Within r²SCAN+rVV10, a free-standing (100) film of 2 cation layers cut from brookite (Pbca) TiO2 (indexed on a 9.2 × 5.4 × 5.1 Å cell, bare) (remark: not checked against measurements; the film left that phase as it relaxed, and what it became depends on the search; these methods wrongly put other TiO2 phases below rutile) is found to have a total energy referenced to the bulk rutile structure (space group P42/mnm) of 856.2 meV per cation.